We ran rev-vdW-DF2 on Ru(chd)(CO)2 adsorbed on Ru(10-15) (chd: 1,3-cyclohexadiene) (remark: some starts fell apart, so it may be short-lived) and found that its shortest Ru-Ru bond length at the adsorbate/surface interface is 2.56 Å, its smallest bond length between C of the adsorbate and Ru of the surface is 2.00 Å, its smallest bond length between O of the adsorbate and Ru of the surface is 2.34 Å, its largest Ru-C bond length inside the adsorbate is 2.53 Å, its longest C-C bond length in the adsorbate is 1.53 Å and its largest C-O bond length inside the adsorbate is 1.23 Å.